We ran r²SCAN+rVV10 on the etch step CHF3(g) → CHF2 (on 1 Hf and 1 O) + F (on 2 Hf) (CHF3 breaking its C-F bond) on m-HfO2(001), clean surface (1.06 nm² supercell) (remark: the surface is metastable, as it has a lower form) and found that its F-C distance at the transition state (a bond that the reaction breaks) is 1.94 Å and its lower bound on the transition state's imaginary frequency is 719 cm-1.